Calculated properties

With harmonic transition-state theory on rev-vdW-DF2, we obtain for the reaction cyclo[CCH₂CHCHCHCHCH₂CH]* → cyclo[CCCH₂CHCHCHCHCH₂]* + H* on Al/Cu-terminated θ-CuAl₂(101) (remark: this method missed its lab check on barriers) a log10 k_b (s⁻¹ per site, unit coverages) at 300 °C of 5.5. Calculations on the reaction MoO(EtCp)* → Mo(EtCp)* + O* on Mo(110) with harmonic transition-state theory on optB88-vdW//rev-vdW-DF2 (remark: the same calculation in rev-vdW-DF2 missed its lab check on barriers; an adsorbate's ring lies on the surface, and has nearly left its metal) yield a log10 k_b (s⁻¹ per site, unit coverages) at 300 °C of 7.1. With harmonic transition-state theory on optB88-vdW//rev-vdW-DF2, we obtain for the reaction Si2H6* → 2 SiH3* on Ni/Si-terminated NiSi(111) precovered with 0.6 iPr-dad per nm² (1.54 nm² cell, iPr-dad: 1,4-diisopropyl-1,4-diazabutadiene) (remark: the same calculation in rev-vdW-DF2 missed its lab check on clean surfaces' barriers) a log10 k_b (s⁻¹ per site, unit coverages) at 300 °C of -7.0 and a log10 of the reactive uptake coefficient at 300 °C, excluding site blocking by the layer of -5.2. With harmonic transition-state theory on optB88-vdW//rev-vdW-DF2, we obtain for the elementary step SiH₄(ads) + Br(ads) → SiH₃(ads) + HBr(ads) on Si-terminated Mo₃Si(110) at a precoverage of 7.4 Br nm⁻² (1.35 nm² cell) (remark: the same calculation in rev-vdW-DF2 missed its lab check on clean surfaces' barriers; the layer rearranges into a higher form than its reference, and a lower one may exist; an adsorbed state may be short-lived; the barrier may be too high, as the path starts above the reactants' lowest state; only an estimate, as no saddle converged) a log10 k_b (s⁻¹ per site, unit coverages) at 300 °C of -14.0. Calculations on the reaction Br2* → 2 Br* on Al-terminated γ-TiAl(110) with harmonic transition-state theory on optB88-vdW//rev-vdW-DF2 (remark: the same calculation in rev-vdW-DF2 missed its lab check on barriers; no saddle, as the path falls straight to the products; a reactant or product has no intact minimum) yield a log10 k_b (s⁻¹ per site, unit coverages) at 300 °C of -6.9. Calculations on the reaction Ni(dmap)* → Ni* + dmap* on Al/Ni-terminated NiAl(110) precovered with 5.3 Al(CH3) per nm² (0.94 nm² cell, dmap: 1-dimethylamino-2-propoxide) with harmonic transition-state theory on RPBE//rev-vdW-DF2 (remark: an adsorbed state may be short-lived; the saddle has no imaginary mode on a rigid slab; a lower path may have been missed; DFT didn't follow the whole path) yield a log10 k_b (s⁻¹ per site, unit coverages) at 300 °C of -2.1. Calculations on the reaction Rh(CH3C(O)CHC(CH2)O)(CO)2* → Rh(CO)2* + CH3C(O)CHC(CH2)O* on Rh(111) with harmonic transition-state theory on RPBE//rev-vdW-DF2 (remark: a ligand is bound by another atom than usual; DFT didn't follow the whole path) yield a log10 k_b (s⁻¹ per site, unit coverages) at 300 °C of 9.9. With harmonic transition-state theory on RPBE//rev-vdW-DF2, we obtain for the reaction SiH3CH3* → CH3* + SiH3* on Ru/Si-terminated CsCl-type RuSi(110) precovered with 8.2 CH3 per nm² (0.97 nm² cell) (remark: the surface itself rearranges; the layer rearranges into a higher form than its reference, and a lower one may exist; the saddle has no imaginary mode on a rigid slab; the saddle is mainly another motion than the bond's breaking) a log10 k_b (s⁻¹ per site, unit coverages) at 300 °C of 3.8. Calculations on the formation of 2 O* from surface-bound O₂ on the (111) facet of Ir with an adlayer of 3.1 acetylacetonate ligands per nm² (1.61 nm² cell, acac: acetylacetonate) with harmonic transition-state theory on optB88-vdW//rev-vdW-DF2 (remark: the same calculation in rev-vdW-DF2 missed its lab check on clean surfaces' barriers; the layer rearranges into a lower form than its reference; the layer has a lower arrangement that the search missed; counts from the reactant's rearranged layer; the search may have missed a lower arrangement of the layer) yield a log10 k_b (s⁻¹ per site, unit coverages) at 300 °C of -6.5. With harmonic transition-state theory on RPBE//rev-vdW-DF2, we obtain for the HI* → H* + I* step on Si-terminated NiSi₂(111) carrying a preadsorbed iodine density of 6.9 per nm² (1.15 nm² cell) a log10 k_b (s⁻¹ per site, unit coverages) at 300 °C of 3.2. Calculations on Ru(c-CH₂CHCHCHCHCH)(CO)₃* → Ru(CO)₃* + c-CH₂CHCHCHCHCH* on Ru(0001) with harmonic transition-state theory on rev-vdW-DF2 (remark: this method missed its lab check on barriers; a ligand is bound by another atom than usual; the saddle is mainly another motion than the bond's breaking) yield a log10 k_b (s⁻¹ per site, unit coverages) at 300 °C of 3.4. With harmonic transition-state theory on r2SCAN+rVV10//rev-vdW-DF2, we obtain for Si₂H₆(ads) → SiH₃SiH₂(ads) + H(ads) on NbSi₂(101̄2) (Si termination, I precoverage 5.2 nm⁻²) (1.53 nm² cell) (remark: the same calculation in rev-vdW-DF2 missed its lab check on clean surfaces' barriers; the layer rearranges into a higher form than its reference, and a lower one may exist; no saddle, as the path falls straight to the products) a log10 k_b (s⁻¹ per site, unit coverages) at 300 °C of 7.0. Calculations on the reaction AlH2(acac)* → AlH(acac)* + H* on Al-terminated Ni2Al3(10-11) (acac: acetylacetonate) with harmonic transition-state theory on r2SCAN+rVV10//rev-vdW-DF2 (remark: the same calculation in rev-vdW-DF2 missed its lab check on barriers) yield a log10 k_b (s⁻¹ per site, unit coverages) at 300 °C of 9.6 and a log10 of the reaction probability per incident gas molecule at 300 °C of 0.0. Calculations on the reaction Mo((CH3)3CN)(N(CH3)2)2* → Mo((CH3)3CN)(N(CH3)2)* + N(CH3)2* on Si-terminated Mo5Si3(110) with harmonic transition-state theory on RPBE//rev-vdW-DF2 (remark: a ligand is bound by another atom than usual; the barrier may be too low, as DFT didn't follow the whole path) yield a log10 k_b (s⁻¹ per site, unit coverages) at 300 °C of 4.1. Calculations on the reaction SiCl* → Cl* + Si* on Si-terminated tetragonal WSi2(112) precovered with 14.5 Si per nm² (1.24 nm² cell) with harmonic transition-state theory on optB88-vdW//rev-vdW-DF2 (remark: the same calculation in rev-vdW-DF2 missed its lab check on clean surfaces' barriers; the surface itself rearranges; the search may have missed a lower arrangement of the layer) yield a log10 k_b (s⁻¹ per site, unit coverages) at 300 °C of 1.2. With harmonic transition-state theory on rev-vdW-DF2, we obtain for cyclo[C(CCH₃)CHCHCHCH]* + * → cyclo[C(CCH₂)CHCHCHCH]* + H* on CoSi₂(110) (Co/Si-terminated) (remark: this method missed its lab check on barriers) a log10 k_b (s⁻¹ per site, unit coverages) at 300 °C of 10.7.